{"compound": "Ti2VGa", "space_group": "P4/mmm", "system": "(100) surface", "method": "r2SCAN meta-GGA", "surface energy [J/m^2]": 2.0}
{"compound": "(001) As2O3 surface", "space_group": "P2_1, no. 4", "method": "r2SCAN+rVV10", "surface energy [J/m^2]": 0.2}
{"compound": "Ba2SbI", "space_group": "R-3m", "system": "(10-17) surface", "method": "r2SCAN meta-GGA", "surface energy [J/m^2]": 0.3}
{"compound": "(20-21) Mn2GeC surface", "space_group": "P6_3/mmc, no. 194", "method": "r2SCAN meta-GGA", "surface energy [J/m^2]": 1.4}
{"compound": "(31-1) Ti3AlYCa3O12 surface", "space_group": "Pc, no. 7", "method": "r2SCAN meta-GGA", "surface energy [J/m^2]": 1.4}
{"compound": "(0001) Pb2SbF surface", "space_group": "R-3m, no. 166", "method": "r2SCAN+rVV10", "surface energy [J/m^2]": 0.3}
{"compound": "orthorhombic Mn2B", "space_group": "Fddd", "system": "(100) surface", "method": "r2SCAN meta-GGA", "surface energy [J/m^2]": 2.6}
{"compound": "Ti2Fe3Al", "space_group": "P63/mmc", "system": "(20-23) surface", "method": "r2SCAN meta-GGA", "surface energy [J/m^2]": 2.6}
{"compound": "(01-12) Sn3InSb surface", "space_group": "R-3m, no. 166", "method": "r2SCAN+rVV10", "remark": "perhaps lowered by a distortion", "surface energy [J/m^2]": 0.7}
{"compound": "c-Zr3N4", "space_group": "I-43d", "system": "(310) surface", "method": "r2SCAN meta-GGA", "remark": "may be polar", "surface energy [J/m^2]": 2.3}
{"compound": "(110) Au2CaSrAs2 surface", "space_group": "Pnnm, no. 58", "method": "r2SCAN+rVV10", "surface energy [J/m^2]": 0.9}
{"compound": "(110) TiRbTe2 surface", "space_group": "C2/c, no. 15", "method": "r2SCAN meta-GGA", "surface energy [J/m^2]": 0.1}
{"compound": "Ni2Pd3", "space_group": "I4/mmm", "system": "(105) surface", "method": "r2SCAN meta-GGA", "surface energy [J/m^2]": 1.7}
{"compound": "(010) CoW2ScB3 surface", "space_group": "Cmcm, no. 63", "method": "r2SCAN meta-GGA", "surface energy [J/m^2]": 3.0}
{"compound": "(001) LiNa2KGe2Si2 surface", "space_group": "Pnma, no. 62", "method": "r2SCAN meta-GGA", "surface energy [J/m^2]": 0.3}
{"compound": "(001) Mn2SrAs2 surface", "space_group": "I4/mmm, no. 139", "method": "r2SCAN meta-GGA", "remark": "may be polar", "surface energy [J/m^2]": 1.2}
{"compound": "(10-17) GaNi6Co surface", "space_group": "R-3m, no. 166", "method": "r2SCAN meta-GGA", "surface energy [J/m^2]": 2.2}
{"compound": "(21-30) Mg3BN3 surface", "space_group": "P6_3/mmc, no. 194", "method": "r2SCAN meta-GGA", "surface energy [J/m^2]": 1.2}
{"compound": "(011) Ga7Fe10Nb3 surface", "space_group": "Immm, no. 71", "method": "r2SCAN meta-GGA", "surface energy [J/m^2]": 1.9}
{"compound": "monoclinic N2O4", "space_group": "P21/c", "system": "(11-1) surface", "method": "r2SCAN+rVV10", "surface energy [J/m^2]": 0.1}
{"compound": "(112) FeMnSi surface", "space_group": "Pnma, no. 62", "method": "r2SCAN meta-GGA", "surface energy [J/m^2]": 1.9}
{"compound": "(001) Sn2Pb2Ca3SrPo6Te2 surface", "space_group": "Fmmm, no. 69", "method": "r2SCAN+rVV10", "surface energy [J/m^2]": 0.4}
{"compound": "FeGa2Al6", "space_group": "P-62m", "system": "(21-30) surface", "method": "r2SCAN meta-GGA", "surface energy [J/m^2]": 1.1}
{"compound": "(102) Al2CoCr surface", "space_group": "P4/mmm, no. 123", "method": "GGA-PBEsol", "surface energy [J/m^2]": 1.9}